At the r2SCAN meta-GGA level, trigonal PtAu₂ [P3̄m1, #164] shows a D(E) averaged from about 0.2 eV below to about 0.2 eV above EF of 0.391 states/eV per atom, a mean Fermi speed of 8.533 10⁵ m/s, a direction-averaged Drude plasma frequency of 7.037 eV, an in-plane Drude plasma frequency of 7.173 eV, a Drude plasma frequency for light polarized along c of 6.756 eV and a direction-averaged resistivity scaling figure of merit (ρ0λ) of 9.098 10⁻¹⁶ Ω m². At the SCAN level, tetragonal Ca₂AuAl₇ [P4̄m2, #115] (remark: doubtful) shows a D(E) averaged from about 0.2 eV below to about 0.2 eV above EF of 0.172 states/eV per atom. At the DFT (PBEsol) level, RuPt2 [P-3m1] shows a D(E) averaged from about 0.2 eV below to about 0.2 eV above EF of 1.262 states/eV per atom, a mean Fermi speed of 4.225 10⁵ m/s, a direction-averaged Drude plasma frequency of 7.465 eV, an in-plane Drude plasma frequency of 7.930 eV, a Drude plasma frequency for light polarized along c of 6.436 eV and a direction-averaged resistivity scaling figure of merit (ρ0λ) of 5.012 10⁻¹⁶ Ω m². According to r²SCAN+SOC, tetragonal Ba₂TaSnO₆ [P4/mmm, #123] (uniaxially strained by +0.75% along [110]) has a D(E) averaged from about 0.2 eV below to about 0.2 eV above EF of 0.102 states/eV per atom, a strain-induced change in total energy of 0.560 meV atom⁻¹ and a uniaxial stress (+ tensile, − compressive) of 1.646 GPa. According to TM, hexagonal Sc₃Pd₂Zn₃Si [P6̄2m, #189] (remark: doubtful) has a D(E) averaged from about 0.2 eV below to about 0.2 eV above EF of 0.475 states/eV per atom. According to MS2, AuIn2SnBi [P3m1] has a D(E) averaged from about 0.2 eV below to about 0.2 eV above EF of 0.490 states/eV per atom. At the TM level, hexagonal LaAuSi [P6₃/mmc, #194] shows a D(E) averaged from about 0.2 eV below to about 0.2 eV above EF of 0.565 states/eV per atom. At the BEEF-vdW level, 2H-NbS2 [P63/mmc] shows a D(E) averaged from about 0.2 eV below to about 0.2 eV above EF of 0.947 states/eV per atom. At the DFT (PBEsol) level, tetragonal SrCaLa₂Au [P4/mmm, #123] (using the SrCaLa₂Rh cell parameters) shows a D(E) averaged from about 0.2 eV below to about 0.2 eV above EF of 1.391 states/eV per atom, a direction-averaged Drude plasma frequency of 3.011 eV, an in-plane Drude plasma frequency of 2.972 eV, a Drude plasma frequency for light polarized along c of 3.087 eV, a direction-averaged resistivity scaling figure of merit (ρ0λ) of 17.75 10⁻¹⁶ Ω m² and a product of resistivity and electron mean free path in the ab plane of 18.84 10⁻¹⁶ Ω m². According to HSE06 hybrid DFT, Fe5Al3 [Im-3m] has a D(E) averaged from about 0.2 eV below to about 0.2 eV above EF of 0.394 states/eV per atom, a spin polarisation in the vicinity of the Fermi level of -46.48 % and a maximum atom-resolved spin moment of 3.191 μB. According to DFT (PBEsol), trigonal NbMo₂SiC₄ [P3m1, #156] has a D(E) averaged from about 0.2 eV below to about 0.2 eV above EF of 0.123 states/eV per atom, a Hill shear modulus of 68.67 GPa, a modulus of elasticity (Hill average) of 186.6 GPa, a C11 of 352.7 GPa, a C12 of 279.8 GPa and a C13 of 122.3 GPa. According to MS2, cubic MgZnIn [F4̄3m, #216] has a D(E) averaged from about 0.2 eV below to about 0.2 eV above EF of 0.328 states/eV per atom and a mean Fermi speed of 10.93 10⁵ m/s. According to r2SCAN meta-GGA, hexagonal TiTaInC [P6₃mc, #186] (using the TiVInC cell parameters) has a D(E) averaged from about 0.2 eV below to about 0.2 eV above EF of 0.305 states/eV per atom. At the HSE12+SOC level, rhombohedral Ti₃NbC₄ [R3̄m, #166] shows a D(E) averaged from about 0.2 eV below to about 0.2 eV above EF of 0.176 states/eV per atom. According to DFT (PBEsol), trigonal SnGeSi [P3m1, #156] (+2% biaxial strain parallel to (0001), zero out-of-plane strain) has a D(E) averaged from about 0.2 eV below to about 0.2 eV above EF of 0.051 states/eV per atom, a strain-induced change in total energy of 9.383 meV atom⁻¹ and a direction-averaged in-plane stress σip (positive for tension) of 2.812 GPa. At the WC level, trigonal ReFeCo [P3m1, #156] shows a D(E) averaged from about 0.2 eV below to about 0.2 eV above EF of 1.208 states/eV per atom, a mean Fermi speed of 3.197 10⁵ m/s, a spin polarisation in the vicinity of the Fermi level of -11.52 % and a maximum atom-resolved spin moment of 1.947 μB. According to r2SCAN meta-GGA, tetragonal NbRh₂Pt [P4/mmm, #123] has a D(E) averaged from about 0.2 eV below to about 0.2 eV above EF of 0.652 states/eV per atom, a mean Fermi speed of 3.832 10⁵ m/s, a direction-averaged Drude plasma frequency of 4.854 eV, an in-plane Drude plasma frequency of 4.937 eV, a Drude plasma frequency for light polarized along c of 4.683 eV and a direction-averaged resistivity scaling figure of merit (ρ0λ) of 10.20 10⁻¹⁶ Ω m². At the DFT (PBEsol) level, cubic CdAl₂ [Fm3̄m, #225] shows a D(E) averaged from about 0.2 eV below to about 0.2 eV above EF of 0.324 states/eV per atom, a mean Fermi speed of 10.69 10⁵ m/s, a Hill shear modulus of 7.72 GPa, a modulus of elasticity (Hill average) of 22.23 GPa, a C11 of 65.28 GPa and a C12 of 60.48 GPa. According to HISS, cubic MnRu₂Bi [Fm3̄m, #225] has a D(E) averaged from about 0.2 eV below to about 0.2 eV above EF of 0.255 states/eV per atom, a spin polarisation in the vicinity of the Fermi level of 36.84 % and a maximum atom-resolved spin moment of 4.341 μB. At the r2SCAN meta-GGA level, orthorhombic TiCu₃ [Pmmn, #59] (uniaxial strain ∥ [100]: -1.5%, transverse dimensions constant) shows a D(E) averaged from about 0.2 eV below to about 0.2 eV above EF of 0.608 states/eV per atom, a strain-induced change in total energy of 2.622 meV atom⁻¹ and a uniaxial stress (+ tensile, − compressive) of -4.625 GPa. At the vdW-DF-cx level, IrAu3 [Pm-3m] (on the lattice of IrPd3) (remark: doubtful) shows a D(E) averaged from about 0.2 eV below to about 0.2 eV above EF of 0.729 states/eV per atom. According to DFT-LDA, monoclinic PdCu₂ [C2/m, #12] (at a pressure of 8 GPa) has a D(E) averaged from about 0.2 eV below to about 0.2 eV above EF of 0.321 states/eV per atom. According to HSE06 hybrid DFT, tetragonal MgMoIr₂ [P4/mmm, #123] has a D(E) averaged from about 0.2 eV below to about 0.2 eV above EF of 0.416 states/eV per atom and a mean Fermi speed of 7.641 10⁵ m/s. According to DFT-LDA, rhombohedral CoNiGe₂Si₂ [R3̄m, #166] has a D(E) averaged from about 0.2 eV below to about 0.2 eV above EF of 0.216 states/eV per atom. At the HSE12 level, Ti6O [P-31m] shows a D(E) averaged from about 0.2 eV below to about 0.2 eV above EF of 0.400 states/eV per atom. According to DFT (PBEsol), cubic HfAuCu₄ [F4̄3m, #216] has a D(E) averaged from about 0.2 eV below to about 0.2 eV above EF of 0.526 states/eV per atom. According to PBEsol+SOC, tetragonal Mn₂FeZn [P4/mmm, #123] has a D(E) averaged from about 0.2 eV below to about 0.2 eV above EF of 0.900 states/eV per atom, a maximum atom-resolved spin moment of 2.364 μB and a maximum absolute local orbital moment of 0.014 μB. According to DFT (PBEsol), tetragonal WPt₃ [P4/mmm, #123] has a D(E) averaged from about 0.2 eV below to about 0.2 eV above EF of 0.675 states/eV per atom, a mean Fermi speed of 5.883 10⁵ m/s, a Hill shear modulus of 116.0 GPa, a modulus of elasticity (Hill average) of 308.1 GPa, a C11 of 514.5 GPa and a C12 of 147.3 GPa. At the OFR2 level, rhombohedral BaYB₂O₆ [R3̄, #148] (using the BaScB₂O₆ cell parameters) shows a D(E) averaged from about 0.2 eV below to about 0.2 eV above EF of 0.813 states/eV per atom. According to SCAN+rVV10, trigonal PtMo₂S₃Se₃ [P3m1, #156] has a D(E) averaged from about 0.2 eV below to about 0.2 eV above EF of 0.253 states/eV per atom. According to SG4, La3Sb2Te [P-3m1] has a D(E) averaged from about 0.2 eV below to about 0.2 eV above EF of 0.360 states/eV per atom. At the HSE06 hybrid DFT level, MnAg2AuS4 [I-42m] shows a D(E) averaged from about 0.2 eV below to about 0.2 eV above EF of 0.334 states/eV per atom, a spin polarisation in the vicinity of the Fermi level of 76.90 % and a maximum atom-resolved spin moment of 3.841 μB.